DFT results

* In$_{3}$SbTe$_{6}$ [P2$_{1}$/m, no. 11]: hybrid DFT (HSE06) calculated minimum direct band gap 0.58 eV, calculated E$_{g}$ (with SOC) 0.35 eV, calculated lowest direct energy gap with spin–orbit effects 0.47 eV